Simulation summary

[r2SCAN meta-GGA] an extra Ir atom in amorphous SiOₓ with x = 1.75, charge 0, mean over cells' lowest sites (remark: this method missed its lab check; the glass is a bond-switching model): distance from Ir to its nearest atom = 2.17 Å
[r2SCAN meta-GGA] Ir atom dissolved interstitially in amorphous GeS2, in the 0 charge state, mean over the most stable site of each cell (remark: this method missed its lab check; a learned potential made the glass; the guest binds to a flaw of the glass in some cells): distance from Ir to its nearest atom = 2.31 Å
[DFT (PBEsol)] aluminium (Al) in No. 225, Ir solute substituting for Al at the edge dislocation with Burgers vector 1/2⟨110⟩, b = 1/2⟨110⟩, ξ ∥ ⟨112⟩, (111) glide plane, defect repeated periodically every 9.8 Å along the line: distance from Ir to its nearest atom (in the bulk) = 2.76 Å, Löwdin charge of Ir (in the bulk) = 0.28 e